monoclinic hafnium(IV) oxide (space group P2₁/c), pair made of a tungsten-for-hafnium substitution and an aluminum-for-hafnium substitution, charge -2, spin 3/2, about C1 symmetry, nucleus: Hf with 7 O at 2.03 to 2.27 Å, 3.12 Å from the atom with the most spin / HSE06 hybrid DFT / Voronoi spin population of the atom 0.008 electrons / s-orbital spin population in the atom's PAW sphere 0.001 electrons / integrated d spin density inside the atomic PAW sphere 0.006 electrons
4H-SiC (space group P63mc), B on C's site next to Mg on Si's site, 4H polytype, charge 0, spin 1/2, on the hexagonal site of Si and the quasi-cubic site of C, about C1 symmetry, nucleus: Si with 4 C at 1.86 to 1.89 Å, 1.86 Å from the atom with the most spin, the lower in isotropic coupling's size of 2 such / PBEsol on HSE06 geometries (remark: this charge is never the stable one) / Voronoi spin population of the atom 0.006 electrons